First-principles data

Task: estimate the DFT-PBEsol result for P substituting for O in Cu2O (space group Pn-3m) (1 in 8).
Answer: lattice parameter a 4.312 Å, mean dopant–neighbour distance over the 4 closest atoms 2.127 Å and lattice volume change on a per-atom basis 5.799 %